Relaxed structures from a DFT study of Sb on As's site at the Ga core of the 30° Shockley partial in GaAs (F-43m)

They can include metastable forms and reference structures, such as a clean host or a free molecule. Learned potentials proposed many of the starting structures, and made any amorphous part.

The defect in the dipole's cell (As287Ga288Sb, charge +1, net moment 1 μB), relaxed in r2SCAN:
576
Lattice="21.4436 -19.6645 0.9696 20.3312 19.6645 -0.8532 0 0 16.0337" pbc="T T T"
As 12.501 9.389 -0.35
Ga 28.721 10.226 -0.286
As 17.196 6.131 -0.183
Ga 26.449 6.945 -0.198
As 19.489 9.394 -0.164
As 26.424 9.393 -0.208
Ga 14.831 10.211 -0.234
Ga 21.805 10.208 -0.157
As 14.857 12.675 -0.209
Ga 24.116 13.479 -0.151
As 21.909 2.851 -0.068
Ga 17.261 3.68 -0.116
Ga 24.21 3.674 -0.09
As 24.148 6.125 -0.149
Ga 19.515 6.941 -0.15
As 21.806 12.662 -0.124
Ga 17.19 13.485 -0.135
As 24.14 15.932 -0.078
As 17.267 15.943 -0.044
Ga 19.593 16.779 -0.021
As 12.971 -0.458 0.142
Ga 15.216 0.411 0.054
Ga 22.022 0.4 0.051
Ga 12.988 -2.919 0.286
Ga 26.829 -2.863 0.258
As 29.291 -6.944 0.407
As 31.64 -3.593 0.435
Ga 10.73 -6.305 0.468
Ga 31.618 -6.083 0.501
As 10.759 -3.897 0.475
As 8.393 -7.007 0.595
Ga 6.103 -2.902 0.718
Ga 34.003 -2.804 0.859
As 6.141 -0.428 0.858
Ga 3.904 0.443 0.962
As 41.214 -0.42 1.088
Ga 38.923 0.418 1.147
As 4.222 2.884 1.201
As 34.156 -0.359 1.261
Ga 6.584 3.685 1.266
As 6.638 6.142 1.368
Ga 34.486 3.762 1.507
As 34.527 6.199 1.534
Ga 8.983 6.924 1.558
Ga 11.33 10.245 1.62
As 11.429 2.805 1.683
As 32.19 2.998 1.68
As 13.693 6.122 1.725
Ga 29.904 7.001 1.677
As 29.892 9.438 1.694
As 9.583 -0.623 1.763
Ga 13.746 3.668 1.8
As 27.616 6.147 1.798
Ga 16.018 6.943 1.806
As 16.003 9.4 1.784
As 22.961 9.39 1.843
Ga 18.328 10.212 1.838
Ga 25.268 10.206 1.805
As 25.263 12.655 1.834
As 18.433 2.855 1.912
As 25.374 2.859 1.919
Ga 20.743 3.672 1.924
Ga 27.663 3.697 1.87
As 20.679 6.123 1.863
Ga 22.989 6.938 1.856
As 18.342 12.668 1.872
Ga 20.662 13.487 1.89
As 30.04 -0.409 1.976
Ga 25.506 0.407 2.026
As 20.716 15.943 1.974
Ga 23.031 16.776 1.956
As 16.28 -0.418 2.114
As 23.211 -0.421 2.057
Ga 11.767 0.393 2.075
Ga 18.577 0.408 2.073
As 18.73 -16.785 2.202
Ga 21.045 -15.955 2.17
As 21.107 -13.501 2.248
As 21.034 -3.687 2.194
Ga 16.408 -2.87 2.216
Ga 23.341 -2.871 2.201
Ga 16.501 -12.663 2.309
Ga 23.428 -12.684 2.259
As 16.502 -10.216 2.333
As 23.449 -10.228 2.289
Ga 18.812 -9.404 2.289
Ga 25.774 -9.417 2.333
As 18.788 -6.953 2.273
As 25.765 -6.959 2.308
Ga 21.099 -6.139 2.258
As 14.116 -3.705 2.305
As 28.044 -3.681 2.292
Ga 30.365 -2.829 2.347
Ga 14.157 -6.157 2.35
Ga 28.089 -6.139 2.382
Ga 9.558 -3.011 2.406
Ga 32.168 0.657 2.372
As 30.45 -10.263 2.486
Ga 11.876 -9.438 2.465
As 11.862 -6.997 2.494
As 32.794 -6.941 2.539
Ga 7.235 -6.202 2.614
As 7.254 -3.758 2.668
Ga 7.495 0.413 2.744
Ga 35.135 -6.154 2.753
As 35.194 -3.693 2.837
Ga 37.551 -2.89 2.931
As 2.83 -0.424 2.97
Ga 0.546 0.423 3.026
As 37.788 -0.435 3.136
Ga 35.51 0.375 3.226
As 7.798 2.826 3.258
As 35.618 2.861 3.452
Ga 10.172 3.583 3.608
As 10.165 6.068 3.595
Ga 33.378 6.998 3.558
Ga 31.077 3.853 3.694
As 31.051 6.265 3.682
Ga 12.494 6.925 3.7
As 12.496 9.401 3.65
Ga 28.736 10.224 3.72
As 14.93 2.847 3.846
As 28.838 2.867 3.849
As 17.191 6.123 3.826
Ga 26.458 6.959 3.806
As 19.491 9.393 3.843
As 26.43 9.406 3.8
Ga 14.828 10.216 3.775
As 14.849 12.68 3.801
As 21.915 2.855 3.939
Ga 17.253 3.669 3.896
Ga 24.214 3.675 3.916
As 24.157 6.128 3.859
Ga 19.511 6.938 3.86
Ga 21.807 10.211 3.85
As 21.818 12.667 3.882
Ga 17.181 13.487 3.878
Ga 24.131 13.488 3.855
As 24.187 15.947 3.926
Ga 28.906 0.388 3.996
As 17.238 15.944 3.967
Ga 19.567 16.775 3.989
As 19.768 -0.417 4.069
As 26.626 -0.422 4.067
Ga 15.059 0.405 4.088
Ga 22.061 0.405 4.053
As 22.185 -16.782 4.167
Ga 17.581 -15.957 4.224
Ga 24.515 -15.952 4.18
As 17.573 -3.691 4.218
As 24.524 -3.693 4.223
Ga 19.872 -2.869 4.188
As 12.734 -0.438 4.198
As 17.641 -13.501 4.294
As 24.585 -13.498 4.266
Ga 19.953 -12.68 4.26
Ga 26.918 -12.687 4.331
As 19.966 -10.225 4.29
Ga 15.35 -9.408 4.349
Ga 22.283 -9.411 4.289
As 15.328 -6.962 4.339
As 22.264 -6.957 4.271
Ga 17.631 -6.141 4.279
Ga 24.583 -6.146 4.297
Ga 12.941 -2.886 4.299
Ga 26.84 -2.869 4.258
As 13.05 -10.235 4.436
As 26.951 -10.225 4.351
As 29.298 -6.937 4.41
As 31.661 -3.589 4.401
Ga 29.285 -9.412 4.461
Ga 10.671 -6.141 4.486
Ga 31.628 -6.075 4.503
As 10.638 -3.662 4.499
As 8.385 -6.993 4.604
Ga 6.174 -2.903 4.719
Ga 34.042 -2.851 4.847
As 6.415 -0.439 4.814
Ga 4.089 0.417 4.933
Ga 32.253 0.651 4.865
As 41.156 -0.424 5.121
Ga 38.873 0.419 5.189
As 4.25 2.873 5.198
As 34.378 -0.432 5.253
Ga 6.599 3.675 5.258
As 6.648 6.136 5.364
Ga 34.514 3.764 5.474
As 34.537 6.2 5.538
As 32.233 2.976 5.638
Ga 8.988 6.925 5.558
Ga 11.33 10.247 5.626
As 11.386 2.781 5.713
As 13.681 6.104 5.731
Ga 29.902 7.007 5.712
As 29.891 9.442 5.716
Ga 13.725 3.642 5.814
Ga 27.664 3.697 5.828
As 27.614 6.148 5.802
Ga 16.01 6.932 5.813
As 16 9.392 5.787
Ga 18.326 10.205 5.843
Ga 25.266 10.202 5.816
As 25.257 12.65 5.849
As 18.438 2.856 5.918
As 25.375 2.858 5.926
Ga 20.746 3.672 5.931
As 20.68 6.124 5.871
Ga 22.99 6.938 5.861
As 22.959 9.389 5.851
As 18.346 12.662 5.873
Ga 20.666 13.485 5.893
Ga 23.04 16.781 5.946
As 30.246 -0.349 5.961
Ga 18.593 0.408 6.045
As 20.727 15.942 5.965
As 16.303 -0.423 6.062
As 23.2 -0.421 6.085
Ga 25.491 0.407 6.059
As 18.72 -16.784 6.212
Ga 21.037 -15.952 6.181
As 21.034 -3.686 6.205
Ga 16.41 -2.874 6.211
Ga 23.341 -2.872 6.203
As 21.104 -13.498 6.257
Ga 16.508 -12.66 6.313
Ga 23.424 -12.676 6.269
As 16.505 -10.213 6.345
As 23.451 -10.221 6.297
Ga 18.814 -9.402 6.3
Ga 25.778 -9.409 6.343
As 18.788 -6.951 6.287
As 25.775 -6.949 6.315
Ga 14.162 -6.16 6.344
Ga 21.099 -6.139 6.27
As 14.119 -3.71 6.285
As 28.071 -3.661 6.289
Ga 30.397 -2.789 6.304
Ga 11.627 0.381 6.271
Ga 11.876 -9.439 6.439
As 11.865 -7 6.435
Ga 28.102 -6.125 6.384
As 30.452 -10.263 6.491
As 32.791 -6.938 6.548
Ga 7.228 -6.213 6.633
Ga 9.525 -3.009 6.624
As 7.227 -3.774 6.714
Ga 35.133 -6.156 6.772
As 35.183 -3.694 6.869
As 2.872 -0.417 6.91
Ga 7.351 0.432 6.944
Ga 37.535 -2.88 6.951
Ga 0.584 0.424 6.985
As 37.719 -0.419 7.191
As 9.517 -0.617 7.254
Ga 35.436 0.457 7.288
As 7.759 2.851 7.286
As 35.608 2.91 7.466
Ga 10.149 3.598 7.63
As 10.156 6.076 7.605
Ga 33.375 7.006 7.559
As 12.502 9.386 7.646
Ga 31.084 3.734 7.666
As 31.076 6.184 7.682
Ga 12.493 6.917 7.704
Ga 28.721 10.225 7.731
As 28.811 2.906 7.845
As 17.195 6.131 7.834
Ga 26.451 6.943 7.814
As 26.424 9.392 7.809
Ga 14.832 10.208 7.781
As 14.86 12.671 7.806
Ga 29.01 0.474 7.918
As 14.949 2.849 7.852
As 21.911 2.852 7.949
Ga 17.26 3.681 7.9
Ga 24.212 3.675 7.922
As 24.148 6.125 7.868
Ga 19.514 6.942 7.867
As 19.488 9.395 7.853
Ga 21.804 10.208 7.859
As 21.806 12.662 7.892
Ga 17.193 13.483 7.879
Ga 24.115 13.479 7.865
As 24.139 15.933 7.938
As 17.274 15.94 7.953
Ga 19.6 16.777 7.987
As 19.725 -0.416 8.085
As 26.716 -0.408 8.051
Ga 15.215 0.411 8.071
Ga 22.025 0.401 8.067
As 22.196 -16.782 8.165
Ga 17.59 -15.95 8.237
Ga 24.526 -15.955 8.178
As 17.561 -3.685 8.229
As 24.527 -3.685 8.222
Ga 19.864 -2.866 8.196
Ga 26.839 -2.863 8.244
As 12.97 -0.459 8.158
As 17.643 -13.495 8.304
As 24.589 -13.5 8.266
Ga 19.955 -12.678 8.271
Ga 26.924 -12.698 8.333
As 19.971 -10.223 8.298
Ga 22.287 -9.408 8.298
As 22.272 -6.953 8.279
Ga 17.62 -6.138 8.289
Ga 24.591 -6.141 8.302
Ga 12.988 -2.919 8.304
As 13.029 -10.213 8.443
As 26.952 -10.233 8.357
Ga 15.34 -9.407 8.357
As 15.313 -6.957 8.35
As 29.293 -6.943 8.416
As 31.639 -3.588 8.378
Ga 29.285 -9.42 8.469
Ga 10.73 -6.305 8.486
Ga 31.619 -6.08 8.513
As 10.758 -3.897 8.493
As 8.393 -7.007 8.612
Ga 6.102 -2.901 8.735
Ga 34.002 -2.84 8.868
As 6.141 -0.428 8.874
Ga 3.903 0.442 8.979
As 41.229 -0.423 9.11
Ga 38.944 0.418 9.167
As 4.221 2.883 9.217
As 34.215 -0.387 9.266
Ga 6.583 3.683 9.282
As 6.636 6.139 9.385
Ga 34.519 3.775 9.506
As 34.532 6.208 9.545
Ga 8.982 6.92 9.573
Ga 11.338 10.22 9.622
As 11.428 2.806 9.699
As 32.21 3.029 9.711
As 13.691 6.124 9.738
Ga 29.905 7 9.689
As 29.892 9.437 9.712
As 9.583 -0.623 9.779
Ga 13.744 3.669 9.815
As 27.618 6.144 9.811
Ga 16.017 6.942 9.823
As 16.002 9.399 9.8
Ga 25.268 10.205 9.821
As 18.432 2.856 9.929
As 25.375 2.858 9.931
Ga 20.742 3.672 9.939
Ga 27.663 3.694 9.867
As 20.678 6.124 9.88
Ga 22.988 6.939 9.872
As 22.96 9.391 9.86
Ga 18.326 10.212 9.854
As 18.342 12.668 9.888
As 25.263 12.655 9.851
Ga 20.662 13.487 9.907
As 30.047 -0.373 10.017
Ga 25.516 0.408 10.032
As 20.715 15.943 9.989
Ga 23.03 16.775 9.972
As 16.278 -0.417 10.131
As 23.22 -0.42 10.07
Ga 11.766 0.393 10.092
Ga 18.575 0.408 10.088
As 18.739 -16.784 10.215
Ga 21.051 -15.954 10.186
As 21.042 -3.685 10.209
Ga 16.409 -2.869 10.233
Ga 23.352 -2.871 10.211
Ga 30.316 -2.802 10.247
Ga 32.214 0.662 10.196
As 21.109 -13.5 10.264
Ga 16.509 -12.659 10.323
Ga 23.43 -12.684 10.275
As 16.505 -10.213 10.348
As 23.45 -10.227 10.305
Ga 18.815 -9.401 10.305
Ga 25.775 -9.417 10.349
As 18.791 -6.951 10.29
As 25.768 -6.958 10.324
Ga 21.102 -6.137 10.274
As 14.117 -3.705 10.323
As 28.021 -3.68 10.285
Ga 14.157 -6.157 10.367
Ga 28.095 -6.144 10.392
Ga 9.557 -3.011 10.423
As 30.45 -10.269 10.502
Ga 11.876 -9.437 10.481
As 11.862 -6.997 10.511
As 32.806 -6.976 10.536
Ga 7.234 -6.2 10.631
As 7.252 -3.757 10.685
Ga 35.142 -6.165 10.772
As 35.233 -3.7 10.84
Ga 7.494 0.412 10.761
Ga 37.578 -2.896 10.932
As 2.835 -0.425 10.989
Ga 0.552 0.421 11.048
As 37.796 -0.437 11.152
Ga 35.536 0.419 11.222
As 7.797 2.825 11.275
As 35.637 2.887 11.462
Ga 10.171 3.582 11.625
As 10.164 6.066 11.612
Ga 33.382 6.997 11.573
Ga 31.053 3.857 11.71
As 31.051 6.267 11.698
Ga 12.495 6.921 11.717
As 12.496 9.394 11.668
Ga 28.734 10.226 11.735
As 17.189 6.124 11.844
Ga 26.457 6.956 11.82
As 26.43 9.404 11.815
Ga 14.827 10.211 11.793
As 14.852 12.677 11.82
As 14.928 2.85 11.863
As 28.818 2.883 11.871
Ga 17.253 3.67 11.913
Ga 24.212 3.676 11.93
As 24.155 6.128 11.874
Ga 19.51 6.938 11.877
As 19.49 9.393 11.86
Ga 21.806 10.211 11.868
As 21.817 12.667 11.899
Ga 17.184 13.487 11.895
Ga 24.131 13.488 11.873
As 24.184 15.946 11.944
Ga 28.889 0.419 12.034
As 21.914 2.854 11.953
As 17.242 15.945 11.985
Ga 19.57 16.774 12.007
As 19.766 -0.418 12.083
As 26.622 -0.421 12.084
Ga 15.058 0.407 12.104
Ga 22.058 0.404 12.063
As 22.185 -16.784 12.185
Ga 24.514 -15.956 12.198
Ga 17.606 -15.948 12.239
As 17.577 -3.691 12.234
As 24.529 -3.691 12.24
Ga 19.877 -2.869 12.203
As 12.733 -0.438 12.214
As 17.646 -13.494 12.311
As 24.58 -13.503 12.284
Ga 19.958 -12.676 12.277
Ga 26.912 -12.698 12.348
As 19.968 -10.222 12.307
Ga 22.285 -9.409 12.306
As 22.267 -6.955 12.288
Ga 17.632 -6.141 12.295
Ga 24.587 -6.146 12.314
Ga 12.941 -2.886 12.315
Ga 26.845 -2.867 12.274
As 26.939 -10.24 12.368
Ga 15.351 -9.409 12.365
As 15.328 -6.963 12.356
As 29.277 -6.972 12.429
Sb 31.663 -3.592 12.408
As 13.05 -10.236 12.452
Ga 29.27 -9.439 12.479
Ga 31.63 -6.216 12.525
Ga 10.671 -6.141 12.502
As 10.638 -3.662 12.516
As 8.384 -6.992 12.62
Ga 6.172 -2.903 12.737
As 6.416 -0.44 12.833
Ga 34.156 -2.831 12.872
Ga 4.091 0.415 12.952
As 41.154 -0.425 13.14
Ga 32.207 0.649 13.079
As 34.378 -0.395 13.229
Ga 38.871 0.421 13.209
As 4.25 2.871 13.216
Ga 6.598 3.673 13.276
As 6.646 6.133 13.382
Ga 34.526 3.763 13.492
As 34.534 6.199 13.557
Ga 8.987 6.92 13.577
As 11.386 2.782 13.731
As 32.222 3.003 13.655
Ga 29.897 7.011 13.729
As 29.889 9.445 13.73
Ga 11.335 10.223 13.657
Ga 13.725 3.645 13.833
As 13.679 6.107 13.753
As 27.61 6.152 13.821
Ga 16.009 6.932 13.832
As 15.999 9.391 13.807
Ga 25.266 10.201 13.831
As 18.438 2.856 13.934
As 25.365 2.858 13.943
Ga 20.746 3.672 13.947
Ga 27.649 3.703 13.863
As 20.68 6.123 13.887
Ga 22.99 6.937 13.877
As 22.959 9.388 13.868
Ga 18.325 10.206 13.861
As 25.257 12.649 13.865
As 18.345 12.664 13.893
Ga 20.665 13.486 13.911
As 30.176 -0.351 14.02
As 20.722 15.942 13.988
Ga 23.037 16.781 13.965
As 16.303 -0.423 14.078
As 23.189 -0.423 14.097
Ga 18.593 0.407 14.06
Ga 25.474 0.406 14.076
As 18.722 -16.782 14.233
Ga 21.04 -15.952 14.2
As 21.036 -3.688 14.222
Ga 16.41 -2.874 14.226
Ga 23.345 -2.874 14.224
As 21.103 -13.498 14.275
Ga 16.508 -12.662 14.331
Ga 23.424 -12.677 14.287
As 23.449 -10.222 14.315
Ga 18.814 -9.403 14.317
As 18.787 -6.952 14.304
As 25.773 -6.952 14.334
Ga 21.099 -6.14 14.286
As 14.119 -3.71 14.3
As 28.036 -3.667 14.331
Ga 11.627 0.382 14.288
As 16.504 -10.215 14.362
Ga 25.775 -9.412 14.361
Ga 14.162 -6.161 14.361
Ga 28.102 -6.134 14.409
As 30.45 -10.27 14.509
Ga 11.876 -9.44 14.456
As 11.865 -7.001 14.452
Ga 30.336 -2.782 14.454
As 32.799 -6.972 14.586
Ga 7.228 -6.213 14.65
Ga 9.524 -3.009 14.641
As 7.227 -3.774 14.731
Ga 35.133 -6.156 14.786
As 35.208 -3.688 14.911
As 2.871 -0.417 14.928
Ga 37.55 -2.881 14.98
Ga 0.582 0.423 15.003
Ga 7.352 0.432 14.962
As 37.688 -0.413 15.197
As 9.518 -0.616 15.271
Ga 35.399 0.477 15.34
As 7.759 2.851 15.304
As 35.601 2.922 15.496
Ga 10.149 3.598 15.649
As 10.156 6.076 15.624
Ga 33.372 7.001 15.583
Ga 31.066 3.741 15.714
As 31.068 6.189 15.695
Ga 12.492 6.919 15.731
As 14.95 2.849 15.87
As 28.795 2.909 15.875
Ga 28.959 0.475 15.99
As 19.723 -0.417 16.101
As 26.68 -0.411 16.067
As 22.195 -16.783 16.185
Ga 24.525 -15.955 16.196
As 17.56 -3.687 16.244
Ga 19.863 -2.868 16.213
Ga 17.588 -15.948 16.257
As 17.64 -13.494 16.323
As 24.588 -13.501 16.283
Ga 19.953 -12.678 16.289
Ga 26.923 -12.699 16.35
As 19.969 -10.224 16.316
Ga 22.285 -9.409 16.316
As 22.269 -6.955 16.297
Ga 17.619 -6.139 16.306
Ga 24.588 -6.143 16.322
As 24.519 -3.688 16.253
As 26.951 -10.234 16.375
Ga 15.339 -9.408 16.375
As 15.312 -6.958 16.367
As 13.028 -10.217 16.461
Ga 29.284 -9.421 16.486
